MgY$_{2}$Au (P4/mmm) was studied in r²SCAN+D3(BJ)-ATM, where its density of states within about 0.2 eV of the Fermi level equals 0.743 states/eV per atom and its mean Fermi velocity equals 3.794 10⁵ m/s.
Ru$_{2}$CoCuAl$_{2}$ (P4/mmm) was studied in SevenNet-0 (machine-learned potential), where its formation energy equals -0.3 eV per atom.
Within PBEsol, Cr4AuGeC2 (P-6m2) (remark: without LO-TO splitting) is found to have a highest zone-center phonon frequency of 707 cm⁻¹.
GaAlO$_{3}$ (R3c) was studied in PBEsol, where its bulk modulus equals 230 GPa.
WPd$_{3}$Cu$_{2}$ (P4/mmm) was studied in GAM, where its calculated band gap equals 0.0 eV.
A neutral lithium monovacancy (VLi) (site 2 of 2) in Li$_{2}$TlAlSe$_{4}$ (I-4) (vs. pure elements, 32 atoms/cell) was studied in r²SCAN+D4, where its formation energy equals 3.6 eV.
Y$_{2}$MnAsO$_{8}$ (I-4m2) was studied in r²SCAN-L, where its calculated widest gap near the Fermi level equals 1.312 eV and its calculated gap between filled and empty levels equals 1.312 eV.
Within HSE06, a (100)-oriented Ta$_{4}$In surface (C2/m) (6.8 Å thick layer) (remark: doubtful: the cells may differ in a second way, such as a distortion that only some of them made, so their differences needn't come from the stated change) is found to have a work function of 3.6 eV.